DFT results

r2SCAN+rVV10 gives a loss peak (mostly the O-H stretch of OH bonded to Ru and Si) in the infrared difference spectrum (after less before, reacting groups only, field normal to the surface, 20 cm-1 line width) of the step O-Ru(C5H5)* + H2O + H2O → O-Ru(OH)* + CpH + H2O (earlier: RuCp2 binds at O-H and loses Cp as CpH) on Q³ α-cristobalite SiO2(101) surface (4.9 SiOH nm⁻²) (1.6 nm² surface cell) (remark: such values missed their lab check in r2SCAN+rVV10; the product may have lower forms) a ν̃_harm of 3788 cm⁻¹.